First-principles data

[DFT (PBEsol)] WTaO₄ [Cmmm, no. 65], neutral tungsten-on-tantalum antisite defect (W_{Ta}), 24-atom cell: near-Fermi-level density of states (DOS, window half-width ≈ 0.4 eV) = 0.361 states/eV per atom
[HSE06@PBE] (110) zincblende AlN surface, 4.6 Å film: calculated E_gap = 2.86 eV [experiment: bulk AlN (zinc blende, F-43m): band gap = 5.34 eV (indirect)]
[DFT (PBEsol)] GeSb2Te4 [R-3m], (0001) surface, 12.9 Å film: average nearest-neighbor distance ⟨dNN⟩ = 2.958 angstrom, z_max − z_min of the slab's atomic positions = 10.81 angstrom, min. internuclear distance = 2.943 angstrom
[WC] AlB2-type HfB₂: near-Fermi-level density of states (DOS, window half-width ≈ 0.4 eV) = 0.089 states/eV per atom
[rev-vdW-DF2] WMoN2 [P3m1]: near-Fermi-level density of states (DOS, window half-width ≈ 0.4 eV) = 0.660 states/eV per atom
[DFT (PBEsol)] In₃NPAs [P3m1, no. 156]: lattice constant a = 3.981 angstrom, c-axis lattice parameter = 9.941 angstrom, crystal density = 5.652 g/cm3, average nearest-neighbor distance ⟨dNN⟩ = 2.368 angstrom, min. internuclear distance = 2.154 angstrom
[PW91] ordered Nb₀.₅Ta₀.₅C [P4/mmm, no. 123], lead substitutional on tantalum (Pb_{Ta}), 1 in 8 (remark: doubtful: it includes the strain energy of another functional's geometry): substitution energy E_sub = 7.86 eV
[PET-OMAD-S (machine-learned potential)] Mo2WO9 [Cmmm]: volume = 15.0 Å^3/atom
[HSE06 hybrid DFT] (100) LiP₅ surface [Pna2₁, no. 33], 10.5 Å film: calculated E_gap = 1.28 eV
[HSE06@PBE] (010) Ta₂O₅ surface [Cmmm, no. 65], 19.7 Å film: electron affinity = 3.98 eV [experiment: Ta2O5 (phase not stated): electron affinity = 3.2 eV]
[DFT (PBEsol)] Zr₂HfN₃ [I4/mmm, no. 139], neutral nitrogen-site vacancy (V_{N}) (next to 1 Hf and 5 Zr), 30-atom cell: near-Fermi-level density of states (DOS, window half-width ≈ 0.4 eV) = 0.331 states/eV per atom
[DFT-LDA] Zn3S2Se [Imm2]: calculated direct gap Eg,dir = 1.614 eV